DFT-LDA gives LiRuGa2 (Fm-3m) a density of electronic states g(E) within roughly 0.2 eV on either side of the Fermi level of 0.406 states/eV per atom, an avg. Fermi velocity v_F of 7.283 10⁵ m/s, a Voigt–Reuss–Hill shear modulus of 47.74 GPa, a Young's modulus (Voigt–Reuss–Hill average) of 128.5 GPa, a C11 of 158.4 GPa and a C12 of 128.6 GPa.

DFT-LDA gives D022 HfAl3 (I4/mmm) a volume of 16.4 Å³/atom.